## B1 ScP
DFT (r2SCAN) results
mean Bader basin volume (Sc): 10.5 Å³
mean Bader basin volume (P): 27.1 Å³

## La8NiAl2 (C2/m)
DFT (r2SCAN) results
mean Bader basin volume (La): 29.3 Å³
mean Bader basin volume (Ni): 26.1 Å³
mean Bader basin volume (Al): 35.0 Å³

## MgAg5Zn4 (P4/mmm)
DFT (r2SCAN) results
mean Bader basin volume (Mg): 6.2 Å³
mean Bader basin volume (Ag): 20.1 Å³
mean Bader basin volume (Zn): 13.3 Å³

## Pd12Pt5Ag (C2/m, #12)
DFT (r2SCAN) results
mean Bader basin volume (Pd): 14.5 Å³
mean Bader basin volume (Pt): 16.7 Å³
mean Bader basin volume (Ag): 14.4 Å³